Compound	Case	Functional	Remark	Result
the transition state of the gas-phase reaction Al(CH3CH(CH3)O)(CH3)2 + Si(OH)3(Si(OH)3) → Al(CH3CH(CH3)O)(Si(OH)3)(CH3) + Si(OH)3(CH3)	singlet path, step 2 of 2; second reactant: a molecular model of an oxygen vacancy, which is an Si-Si bond; surface modeled: silica	ωB97X-D3(BJ)	another of the model's groups binds in the highest saddle, which may lie too low	Al–C distance (bond broken in the reaction) 3.88 Å; Mayer bond order of the reaction's scissile Al–C bond 0.00; Si···Si separation for the bond broken by the reaction 3.15 Å; MBO(Si–Si), bond broken by the reaction 0.21; aluminum–silicon distance for the bond that the reaction forms 2.39 Å; Mayer bond order for the aluminum–silicon bond established in the course of the reaction 0.71
gas-phase SiH2(CH3)2···AlH3 adduct formed prior to ligand exchange to SiH3CH3 and AlH2(CH3)	singlet state	ωB97X-D3(BJ)	-	aluminum–carbon distance for the bond that the reaction forms 3.48 Å; Mayer bond order for the aluminum–carbon bond established in the course of the reaction 0.00